{"formula": "cubic Ru2RbO6", "sg": "Fd-3m", "xc": "RPBE", "D(E) averaged from about 0.4 eV below to about 0.4 eV above E_F [states/eV per atom]": 0.740}
{"formula": "monoclinic Pd2PtCoSi4", "sg": "Pm", "xc": "MACE-MPA-0 (machine-learned potential)", "E_form [eV atom⁻¹]": -0.58}
{"formula": "trigonal Hg5MgS3Se3", "sg": "P3m1", "xc": "r2SCAN", "average volume per atom [Å³/atom]": 27.3}
{"formula": "B3NP2", "sg": "Imm2", "case": "+3% biaxial strain in the (100) plane", "xc": "HSE06@PBE", "calculated band gap [eV]": 1.35}
{"formula": "zinc-blende silicon carbide", "case": "+1% equibiaxial strain in (001), other strain components zero", "experiment": "unstrained SiC (3C, F-43m): smallest direct gap = 6.0 eV (298 K)", "xc": "PBE", "calculated E_g^dir [eV]": 4.493}
{"formula": "tetragonal BiInOTe", "sg": "P4/nmm", "xc": "PBE+D4", "E_form [eV atom⁻¹]": -0.55}
{"formula": "tetragonal Mo6TaTi", "sg": "P4/mmm", "case": "at 3 GPa", "xc": "rSCAN", "D(E) averaged from about 0.2 eV below to about 0.2 eV above E_F [states/eV per atom]": 0.542}
{"formula": "rhombohedral zinc metastannate", "sg": "R32", "case": "at 5 GPa", "xc": "PBEsol", "minimum optical phonon frequency ω_min at the Γ point (imaginary modes negative) [cm^-1]": 109.0, "average ε_∞": 4.754, "n_∞ (orientational average)": 2.180}
{"formula": "double perovskite Ba2NiMoO6", "sg": "Fm-3m", "xc": "HSEsol", "remark": "not the ground state", "net magnetization [μB/atom]": 0.20}
{"formula": "tetragonal Y2GaInN4", "sg": "P-42m", "xc": "GW (G0W0@PBE)", "calculated E_g^dir [eV]": 1.015}
{"formula": "trigonal ZnCdSe2", "sg": "P3m1", "xc": "PBEsol", "ρ [g/cm3]": 5.522, "average nearest-neighbor distance [Å]": 2.493, "a-axis length [Å]": 4.129, "c-axis lattice parameter [Å]": 6.839, "⟨d_NN⟩ (Cd site, 4-fold coordination) [Å]": 2.606}
{"formula": "rhombohedral Nb4HfC2N3", "sg": "R3m", "xc": "PET-OMat-S (machine-learned potential)", "bulk modulus K [GPa]": 269}
{"formula": "Co3GaN", "sg": "Pm-3m", "xc": "r2SCAN", "D(E) averaged from about 0.2 eV below to about 0.2 eV above E_F [states/eV per atom]": 0.345, "spin polarisation of the electronic states near the Fermi level [%]": -47.53, "max. atomic spin moment m_s [Bohr magnetons]": 1.076}
{"formula": "cubic Si4Ge3C", "sg": "P-43m", "xc": "PBE", "remark": "doubtful: it includes the strain energy of another functional's geometry", "E_form [eV atom⁻¹]": 0.24}
{"formula": "cubic InB3N4", "sg": "P-43m", "xc": "PET-MAD-S 1.6 (machine-learned potential)", "E_form [eV atom⁻¹]": -0.30}
{"formula": "hexagonal FeZr6Te2", "sg": "P-62m", "case": "-3% biaxial strain parallel to (0001)", "xc": "PET-OMat-S (machine-learned potential)", "E(ε) − E(0) [meV atom⁻¹]": 14.90, "average in-plane normal stress (+ tensile, − compressive) [GPa]": -4.098}